DFT results

[r2SCAN-L] Mg2Cd4Se5Te (Cm) (remark: doubtful: it includes the strain energy of another functional's geometry): ΔE_f = -0.88 eV atom⁻¹
[SOGGA] WMoPd4 (P4/mmm): ΔE_f = -0.11 eV atom⁻¹
[r2SCAN] HfZrCr3Mo (R3m): ΔE_f = 0.08 eV atom⁻¹
[PBEsol] SnPbBi2O6 (R-3): ΔE_f = -1.30 eV atom⁻¹
[r2SCAN] NiCoFe3 (Cmcm): ΔE_f = -0.04 eV atom⁻¹
[PET-OMAD-S (machine-learned potential)] Zr3HfH8 (I4/mmm): ΔE_f = -0.65 eV atom⁻¹
[r2SCAN+SOC] CuAuLaCa (P3m1): ΔE_f = -0.41 eV atom⁻¹
[r2SCAN] Zr3Te (Pm-3m): ΔE_f = -0.39 eV atom⁻¹